orthorhombic Nb3TaN4 (Pmm2)
functional: r2SCAN meta-GGA
remark: doubtful: it includes the strain energy of another functional's geometry
ΔEf: -1.1 eV/atom